compound & system & theory & remark & C_Q(⁷¹Ga) [MHz] & electric-field-gradient (EFG) asymmetry η \\
\hline
InGaZnO$_4$ with an amorphous structure & Ga atom (bonded to 4 O; 3.08 Å from the defect) at interstitial H (charge -1; as a hydroxyl; nearest metals In at 2.5 Å, In at 2.5 Å, In at 2.6 Å, Zn at 2.9 Å and Ga at 3.1 Å) & DFT (r2SCAN) & such values missed their lab check; a learned potential made the glass; metals trap two of the electrons, and in HSE06 such forms are almost never as stable as charge +1; includes a lasting rearrangement of the glass & 12.8 & 0.16 \\